Simulation summary

Within AM05, tantalum hemicarbide in P-31m, #162 (remark: doubtful: it includes the strain energy of another functional's geometry) is found to have an enthalpy of formation of -0.6 eV atom⁻¹. In the lab, Ta2C (hexagonal) shows a formation enthalpy of -202.9 kJ/mol, or -0.701 eV/atom (298 K).
Within PET-MAD-S 1.6+D3(BJ) (machine-learned potential), NaSnP in P63mc is found to have an enthalpy of formation of -0.4 eV atom⁻¹.
Within DFT-HSE06, SrCd2Ge2 in I4/mmm (remark: doubtful: it includes the strain energy of another functional's geometry) is found to have an enthalpy of formation of -0.3 eV atom⁻¹.
Within DFT-PBEsol, NaHTe in C2 is found to have a conduction-band effective mass of 0.42 m_0.